Simulation summary

Q: What does scalar-relativistic r2SCAN give for a two-atom system of uncharged Ca and Y in free space (state: lowest found, ratio: interaction energy / unscreened nuclear repulsion energy) (remark: not checked against measurements)?
A: The screening function (2 Å apart) is 0.000548, the screening function (2.2 Å apart) is 0.000275, the screening function (2.4 Å apart) is 0.000114, the screening function (2.6 Å apart) is -6.44e-06 and the screening function (2.8 Å apart) is -0.000108.

Q: What does scalar-relativistic r2SCAN give for a two-atom system of uncharged Cu and Hg in free space (state: lowest found, ratio: interaction energy / unscreened nuclear repulsion energy) (remark: not checked against measurements)?
A: The screening function (0.8 Å apart) is 0.0115, the screening function (0.9 Å apart) is 0.00797, the screening function (1 Å apart) is 0.00558, the screening function (1.1 Å apart) is 0.00393, the screening function (1.2 Å apart) is 0.00275 and the screening function (1.3 Å apart) is 0.00191.

Q: What does scalar-relativistic r2SCAN give for a two-atom system of uncharged As and Cd in free space (state: lowest found, ratio: interaction energy / unscreened nuclear repulsion energy) (remark: not checked against measurements)?
A: The screening function (1.3 Å apart) is 0.00258, the screening function (1.4 Å apart) is 0.00180, the screening function (1.5 Å apart) is 0.00125, the screening function (1.6 Å apart) is 0.000863, the screening function (1.8 Å apart) is 0.000387 and the screening function (2 Å apart) is 0.000150.

Task: estimate the scalar-relativistic r2SCAN result for a two-atom system of uncharged Ag and Ir in free space (state: lowest found, ratio: interaction energy / unscreened nuclear repulsion energy) (remark: not checked against measurements; lacks spin-orbit coupling, which matters here).
Answer: screening function (1.1 Å apart) 0.00355, screening function (1.2 Å apart) 0.00248, screening function (1.3 Å apart) 0.00172, screening function (1.4 Å apart) 0.00118, screening function (1.5 Å apart) 0.000799 and screening function (1.6 Å apart) 0.000532

Q: What does scalar-relativistic r2SCAN give for a two-atom system of uncharged He and S in free space (state: lowest found, ratio: interaction energy / unscreened nuclear repulsion energy) (remark: not checked against measurements)?
A: The screening function (0.25 Å apart) is 0.291, the screening function (0.3 Å apart) is 0.249, the screening function (0.35 Å apart) is 0.214, the screening function (0.4 Å apart) is 0.181, the screening function (0.45 Å apart) is 0.151 and the screening function (0.5 Å apart) is 0.125.

Q: What does scalar-relativistic r2SCAN give for a two-atom system of uncharged Ca and Ru in free space (state: lowest found, ratio: interaction energy / unscreened nuclear repulsion energy) (remark: not checked against measurements)?
A: The screening function (1.2 Å apart) is 0.00377, the screening function (1.3 Å apart) is 0.00241, the screening function (1.4 Å apart) is 0.00145, the screening function (1.5 Å apart) is 0.000798, the screening function (1.6 Å apart) is 0.000373 and the screening function (1.8 Å apart) is -5.13e-05.

Q: What does scalar-relativistic r2SCAN give for an isolated pair of neutral Ni and Au atoms (lowest electronic state found, the interaction energy over the bare nuclei's repulsion) (remark: not checked against measurements)?
A: The screening function (0.8 Å apart) is 0.0112, the screening function (0.9 Å apart) is 0.00755, the screening function (1 Å apart) is 0.00518, the screening function (1.1 Å apart) is 0.00356, the screening function (1.2 Å apart) is 0.00244 and the screening function (1.3 Å apart) is 0.00165.

Q: What does scalar-relativistic r2SCAN give for a two-atom system of uncharged Xe and Bi in free space (state: lowest found, ratio: interaction energy / unscreened nuclear repulsion energy) (remark: not checked against measurements; lacks spin-orbit coupling, which matters here)?
A: The screening function (2 Å apart) is 0.000357, the screening function (2.2 Å apart) is 0.000207, the screening function (2.4 Å apart) is 0.000125, the screening function (2.6 Å apart) is 8.47e-05, the screening function (2.8 Å apart) is 6.45e-05 and the screening function (3 Å apart) is 3.83e-05.

Q: What does scalar-relativistic r2SCAN give for a two-atom system of uncharged Li and Ar in free space (state: lowest found, ratio: interaction energy / unscreened nuclear repulsion energy) (remark: not checked against measurements)?
A: The screening function (0.25 Å apart) is 0.292, the screening function (0.3 Å apart) is 0.244, the screening function (0.35 Å apart) is 0.202, the screening function (0.4 Å apart) is 0.167, the screening function (0.45 Å apart) is 0.139 and the screening function (0.5 Å apart) is 0.117.

Task: estimate the scalar-relativistic r2SCAN result for an isolated pair of neutral Ge and Ba atoms (lowest electronic state found, the interaction energy over the bare nuclei's repulsion) (remark: not checked against measurements).
Answer: screening function (0.7 Å apart) 0.0229, screening function (0.8 Å apart) 0.0158, screening function (0.9 Å apart) 0.0110, screening function (1 Å apart) 0.00787, screening function (1.1 Å apart) 0.00576 and screening function (1.2 Å apart) 0.00425

Q: What does scalar-relativistic r2SCAN give for a two-atom system of uncharged Be and Mo in free space (state: lowest found, ratio: interaction energy / unscreened nuclear repulsion energy) (remark: not checked against measurements)?
A: The screening function (0.35 Å apart) is 0.148, the screening function (0.4 Å apart) is 0.119, the screening function (0.45 Å apart) is 0.0969, the screening function (0.5 Å apart) is 0.0795, the screening function (0.6 Å apart) is 0.0553 and the screening function (0.7 Å apart) is 0.0393.

Task: estimate the scalar-relativistic r2SCAN result for a two-atom system of uncharged Li and Te in free space (state: lowest found, ratio: interaction energy / unscreened nuclear repulsion energy) (remark: not checked against measurements).
Answer: screening function (0.1 Å apart) 0.462, screening function (0.125 Å apart) 0.399, screening function (0.15 Å apart) 0.350, screening function (0.2 Å apart) 0.278, screening function (0.25 Å apart) 0.222 and screening function (0.3 Å apart) 0.176

Task: estimate the scalar-relativistic r2SCAN result for a two-atom system of uncharged K and I in free space (state: lowest found, ratio: interaction energy / unscreened nuclear repulsion energy) (remark: not checked against measurements).
Answer: screening function (0.25 Å apart) 0.179, screening function (0.3 Å apart) 0.141, screening function (0.35 Å apart) 0.111, screening function (0.4 Å apart) 0.0889, screening function (0.45 Å apart) 0.0729 and screening function (0.5 Å apart) 0.0609

Task: estimate the scalar-relativistic r2SCAN result for a two-atom system of uncharged Zr and Rh in free space (state: lowest found, ratio: interaction energy / unscreened nuclear repulsion energy) (remark: not checked against measurements; r2SCAN's free Zr atom has a configuration that isn't the lowest in CCSD(T)).
Answer: screening function (1 Å apart) 0.00700, screening function (1.1 Å apart) 0.00457, screening function (1.2 Å apart) 0.00294, screening function (1.3 Å apart) 0.00183, screening function (1.4 Å apart) 0.00106 and screening function (1.5 Å apart) 0.000528

Q: What does scalar-relativistic r2SCAN give for a two-atom system of uncharged Sn and Te in free space (state: lowest found, ratio: interaction energy / unscreened nuclear repulsion energy) (remark: not checked against measurements)?
A: The screening function (0.35 Å apart) is 0.0889, the screening function (0.4 Å apart) is 0.0710, the screening function (0.45 Å apart) is 0.0580, the screening function (0.5 Å apart) is 0.0478, the screening function (0.6 Å apart) is 0.0325 and the screening function (0.7 Å apart) is 0.0222.

Q: What does scalar-relativistic r2SCAN give for an isolated pair of neutral Si and Hf atoms (lowest electronic state found, the interaction energy over the bare nuclei's repulsion) (remark: not checked against measurements; lacks spin-orbit coupling, which matters here)?
A: The screening function (1.5 Å apart) is 0.00123, the screening function (1.6 Å apart) is 0.000766, the screening function (1.8 Å apart) is 0.000122, the screening function (2 Å apart) is -0.000243 and the screening function (2.2 Å apart) is -0.000415.